* wurtzite gallium nitride, Li on the Ga site paired with Fe on the Ga site, charge -2, spin 5/2, about Cs symmetry, nucleus: Ga with 4 N at 1.88 to 1.99 Å, 3.14 Å from the atom with the most spin, mean of 2 alike: PBEsol on HSE06 geometries e²qQ/h for ⁶⁹Ga -16.6 MHz, net unpaired spin inside the atomic Voronoi polyhedron 0.025 electrons
* β-Ga2O3 (space group C2/m), Sr on Ga's site, charge 0, spin 1/2, on the Ga site with 6 O at a mean 2.00 Å, about C1 symmetry, nucleus: Ga with 4 O at 1.81 to 1.90 Å, 1.9 Å from the atom with the most spin: HSE06 hybrid DFT (remark: a lower, rearranged state exists) e²qQ/h for ⁶⁹Ga 26.4 MHz, quadrupole asymmetry parameter 0.54, net unpaired spin inside the atomic Voronoi polyhedron -0.004 electrons, s-orbital spin population in the atom's PAW sphere -0.004 electrons, local p-channel spin population (PAW-sphere projection) -0.007 electrons, Nd↑ − Nd↓ in the atom's PAW sphere 0.004 electrons